Formula, System, Method, Remark, Result
amorphous In-Ga-O with In:Ga = 1:2, "Ga atom (bonded to 4 O at 1.80 to 1.88 Å), defect-free quenched configuration #2", r2SCAN, "such values missed their lab check; a learned potential made the glass; the sign means little, as η is near 1", quadrupole coupling C_Q of ⁷¹Ga -12.1 MHz; field-gradient asymmetry η 0.91
amorphous-phase Ga2O3, "Ga atom (bonded to 5 O; 3.22 Å from the defect) at an O vacancy (charge +2; the missing O was bonded to 3 Ga; nearest metals Ga at 2.6 Å, Ga at 2.8 Å, Ga at 2.8 Å, Ga at 3.0 Å and Ga at 3.2 Å)", r2SCAN, such values missed their lab check; a learned potential made the glass, quadrupole coupling C_Q of ⁷¹Ga -7.7 MHz; field-gradient asymmetry η 0.55
amorphous Ga-Zn-O with Ga:Zn = 5:1, "Ga atom (bonded to 4 O at 1.85 to 1.97 Å) (the higher in coupling of 2 such), defect-free quenched configuration #2", r2SCAN, such values missed their lab check; a learned potential made the glass, quadrupole coupling C_Q of ⁷¹Ga 22.3 MHz; field-gradient asymmetry η 0.25
amorphous phase of In-Ga-Zn-O with 2:1:1 cation stoichiometry, "Ga atom (bonded to 4 O; 3.09 Å from the defect) at an O vacancy (charge +2; the missing O was bonded to 3 In and 1 Zn; nearest metals Zn at 2.1 Å, In at 2.2 Å, In at 2.8 Å, In at 2.9 Å and Ga at 3.1 Å)", r2SCAN, such values missed their lab check; a learned potential made the glass; includes a lasting rearrangement of the glass, quadrupole coupling C_Q of ⁷¹Ga 14.0 MHz; field-gradient asymmetry η 0.71
amorphous-phase InGaZnO4, "Ga atom (bonded to 5 O; 3.35 Å from the defect) at an O vacancy (charge +2; the missing O was bonded to 2 In and 2 Zn; nearest metals Zn at 2.1 Å, In at 2.3 Å, In at 2.4 Å, Zn at 2.6 Å and Ga at 3.2 Å)", LAK on r²SCAN geometries, such values missed their lab check; a learned potential made the glass, quadrupole coupling C_Q of ⁷¹Ga -15.2 MHz
amorphous In-Ga-Zn oxide (In:Ga:Zn = 1:3:2), "Ga atom (bonded to 4 O; 3.22 Å from the defect) at an O vacancy (charge 0; the missing O was bonded to 2 In and 1 Ga; nearest metals In at 1.6 Å, Ga at 1.9 Å, In at 2.0 Å, Ga at 3.2 Å and Ga at 3.2 Å)", r2SCAN, such values missed their lab check; a learned potential made the glass, quadrupole coupling C_Q of ⁷¹Ga 22.8 MHz; field-gradient asymmetry η 0.86
amorphous In-Ga-O with In:Ga = 3:1, "Ga atom (bonded to 4 O at 1.81 to 1.91 Å) (the lower in coupling of 2 such), defect-free quenched configuration #2", r²SCAN with semicore states, such values missed their lab check; a learned potential made the glass, quadrupole coupling C_Q of ⁷¹Ga 14.2 MHz
amorphous phase of In-Ga-Zn-O with 2:2:1 cation stoichiometry, "Ga atom (neighbours O at 1.90, 1.91, 1.95 and 1.97 Å; H at 1.67 Å; nearest metal Zn at 2.88 Å; 1.67 Å from the defect) at interstitial H (charge -1; as H on metal; nearest metals Ga at 1.7 Å, Zn at 1.7 Å, In at 3.0 Å, Ga at 3.0 Å and In at 3.2 Å)", HSE06 on r²SCAN geometries, "such values missed their lab check; a learned potential made the glass; usually not the lowest form at this charge; includes a lasting rearrangement of the glass; the sign means little, as η is near 1", quadrupole coupling C_Q of ⁷¹Ga -14.2 MHz; field-gradient asymmetry η 1
amorphous Ga-Zn-O with Ga:Zn = 2:1, "Ga atom (bonded to 4 O; to 5 O without the defect; 2.34 Å from the defect) at an O vacancy holding two H (charge +2; as one H on metal and a hydroxyl; the missing O was bonded to 3 Ga; nearest metals Ga at 1.6 Å, Ga at 2.0 Å, Ga at 2.3 Å, Zn at 3.1 Å and Ga at 3.2 Å)", LAK on r²SCAN geometries, such values missed their lab check; a learned potential made the glass, quadrupole coupling C_Q of ⁷¹Ga -19.3 MHz
amorphous phase of In-Ga-Zn-O with 1:2:1 cation stoichiometry, "Ga atom (bonded to 5 O at 1.84 to 2.32 Å), defect-free quenched configuration #3", HSE06 on r²SCAN geometries, such values missed their lab check; a learned potential made the glass, quadrupole coupling C_Q of ⁷¹Ga -16.2 MHz
amorphous phase of In-Ga-Zn-O with 2:1:2 cation stoichiometry, "Ga atom (bonded to 5 O at 1.90 to 1.95 Å), defect-free quenched configuration #3", LAK on r²SCAN geometries, such values missed their lab check; a learned potential made the glass, quadrupole coupling C_Q of ⁷¹Ga 19.0 MHz
amorphous In-Ga-Zn oxide (In:Ga:Zn = 3:1:1), "Ga atom (bonded to 4 O at 1.86 to 1.91 Å), defect-free, quenched sample 1", r2SCAN, "such values missed their lab check; a learned potential made the glass; the sign means little, as η is near 1", quadrupole coupling C_Q of ⁷¹Ga -8.8 MHz; field-gradient asymmetry η 0.90
amorphous phase of In-Ga-Zn-O with 1:1:4 cation stoichiometry, "Ga atom (bonded to 4 O; 3.43 Å from the defect) at an O vacancy holding two H (charge +2; as one H on metal and a hydroxyl; the missing O was bonded to 2 Ga and 1 Zn; nearest metals Ga at 1.8 Å, Zn at 1.9 Å, Ga at 2.0 Å, Ga at 3.2 Å and Ga at 3.4 Å)", LAK on r²SCAN geometries, such values missed their lab check; a learned potential made the glass, quadrupole coupling C_Q of ⁷¹Ga 33.9 MHz
amorphous In-Ga-O with In:Ga = 2:1, "Ga atom (bonded to 6 O at 1.91 to 2.12 Å), defect-free quenched configuration #2", LAK on r²SCAN geometries, "such values missed their lab check; a learned potential made the glass; the sign means little, as η is near 1", quadrupole coupling C_Q of ⁷¹Ga 17.4 MHz
amorphous phase of In-Ga-Zn-O with 5:1:3 cation stoichiometry, "Ga atom (bonded to 4 O; 2.76 Å from the defect) at interstitial H (charge +1; as a hydroxyl; nearest metals Zn at 2.4 Å, In at 2.7 Å, Ga at 2.8 Å, In at 2.8 Å and Zn at 3.0 Å)", HSE06 on r²SCAN geometries, such values missed their lab check; a learned potential made the glass, quadrupole coupling C_Q of ⁷¹Ga 12.7 MHz
amorphous phase of In-Ga-Zn-O with 3:1:2 cation stoichiometry, "Ga atom (bonded to 4 O; 3.03 Å from the defect) at interstitial H (charge -1; as a hydroxyl; nearest metals Zn at 2.4 Å, Zn at 2.4 Å, In at 2.6 Å, In at 2.7 Å and In at 2.9 Å)", r2SCAN, "such values missed their lab check; a learned potential made the glass; the structure isn't a minimum in HSE06; it may ionize in a larger cell; metals trap two of the electrons, and in HSE06 such forms are almost never as stable as charge +1; includes a lasting rearrangement of the glass; the sign means little, as η is near 1", quadrupole coupling C_Q of ⁷¹Ga -11.3 MHz; field-gradient asymmetry η 0.98